Calculated properties

formula & system & method & remark & result \\
\hline
reduced-density amorphous InGaZnO$_{4}$ (ρ = 4.75 g cm⁻³) & O atom (neighbours Ga at 1.79 Å (which has 3 O), Zn at 1.92 Å (4 O), In at 2.15 Å (5 O); 2.66 Å from the defect) at an O vacancy (charge +1; the missing O was bonded to 1 In and 2 Ga; nearest metals Ga at 1.9 Å, In at 2.2 Å, Ga at 2.6 Å, Zn at 3.2 Å and Zn at 3.3 Å) & LAK on r2SCAN geometries & a learned potential made the glass; this form is never the stable one in HSE06 & atomic s spin population ρ$_{s}$ in the PAW sphere 0.007 electrons; p contribution to the atom's net spin in its projector augmented-wave (PAW) sphere 0.063 electrons \\
methylated amorphous SiO2 (a model of SiOCH), with 2.8 Si-CH3 and 1.4 OH per nm², carrying the product of O-H* + Ru(dmbd)(CO)3 → O-Ru(CO)3(dmbd·H)* & H2 adsorbed, 1.45 nm² cell, gas at 10 Pa & transition-state theory on HSE06-D3(BJ)//r2SCAN+rVV10 & not checked against measurements; one patch of a glass that a learned potential made; the slab may have a lower form & log10(θ) at adsorption-desorption equilibrium for the intact molecule, 250 °C, reactions ignored -7.5 \\